GGA-PBE gives hexagonal Pd₆Si₂Ge (P6̄) (remark: doubtful: it includes the strain energy of another functional's geometry) a mixing energy relative to Pd₂Ge and Pd₂Si in the P31m structure of -14.78 meV/atom.